Simulation summary

MS-PBEl gives a Br_O center (site 3 of 5) in triclinic K2MgH4Cr2O10 (P-1, no. 2) (sublattice concentration 1/20) a net spin moment of the cell of 0.999 μB and a largest spin moment on one atom of 0.881 μB.
BEEF-vdW predicts that a Se_Mg center in rock salt MgO (sublattice concentration 1/27) has a net spin moment of the cell of 1.998 μB and a largest spin moment on one atom of 0.857 μB.
r²SCAN predicts that a Bi_Mg center in tetragonal MgF2 (sublattice concentration 1/8) has a net spin moment of the cell of 1 μB.
mBEEF predicts that a Bi_Sn center in tetragonal Cu2ZnSnS4 (I-4, no. 82) (sublattice concentration 1/5) has a net spin moment of the cell of 0.937 μB and a largest spin moment on one atom of 0.077 μB.
HSE gives a neutral v_P center (next to 1 Ga and 3 In) in triclinic ordered In0.8Ga0.2P0.4As0.6 (P1, no. 1) (supercell of 30 atoms) (remark: doubtful) a net spin moment of the cell of 0.000 μB and a largest spin moment on one atom of 0.000 μB.
GGA-PBEsol gives a neutral Cd vacancy (site 1 of 3) in Cd3Zn4O7 (Cm) (28-atom cell) (remark: doubtful: the moment doesn't fit the electron count, so bands are partly filled on this k-mesh) a net spin moment of the cell of 1.75 μB and a largest spin moment on one atom of 0.307 μB.
GAM predicts that a neutral H_i center in triclinic MgCdZn4Te6 (P1, no. 1) (supercell of 36 atoms) has a net spin moment of the cell of 0.955 μB and a largest spin moment on one atom of 0.206 μB.
LDA predicts that a neutral v_O center (site 2 of 2) in rhombohedral K2PbCr2O8 (R-3m, no. 166) (supercell of 26 atoms) has a net spin moment of the cell of 1.994 μB and a largest spin moment on one atom of 1.503 μB.
GGA-PBEsol gives a neutral v_H center in monoclinic CsAsH (C2/m, no. 12) (supercell of 54 atoms) (remark: doubtful: the moment doesn't fit the electron count, so bands are partly filled on this k-mesh) a net spin moment of the cell of 0.750 μB and a largest spin moment on one atom of 0.153 μB.
optPBE-vdW predicts that an I_Se center in tetragonal Mg2CuGaSe4 (I-42m, no. 121) (sublattice concentration 1/20) (remark: doubtful: the moment doesn't fit the electron count, so bands are partly filled on this k-mesh) has a net spin moment of the cell of 0.744 μB and a largest spin moment on one atom of 0.166 μB.
MS-B86bl predicts that a neutral Ag interstitial in Ag3CuF8 (R-3m) (24-atom cell) (remark: doubtful: the run may have ended in a false, metastable or unconverged electronic or spin state) has a net spin moment of the cell of 0.002 μB and a largest spin moment on one atom of 0.066 μB.
vdW-DF2 gives a Te_Br center in rhombohedral Ba2AuO2Br (R-3m, no. 166) (sublattice concentration 1/4) a net spin moment of the cell of 0.999 μB and a largest spin moment on one atom of 0.256 μB.
LDA predicts that a Ge_Ga center (next to 4 P) in rhombohedral Ga3Al4P6As (R3m, no. 160) (sublattice concentration 1/9) (remark: doubtful) has a net spin moment of the cell of 0.002 μB and a largest spin moment on one atom of 0.000 μB.
HLE16 gives an I_Cl center in cubic Rb2MnCl6 (Fm-3m, no. 225) (sublattice concentration 1/24) a net spin moment of the cell of 12 μB and a largest spin moment on one atom of 3.865 μB.
r²SCAN gives a Mo_Al center in double perovskite Sr2AlNbO6 (sublattice concentration 1/4) a net spin moment of the cell of 3 μB.
rVV10 predicts that In substituting for Mo (next to 3 S and 3 Se) in W2Mo2S5Se3 (Cm) (1 in 4) (remark: doubtful) has a net spin moment of the cell of 0.500 μB and a largest spin moment on one atom of 0.208 μB.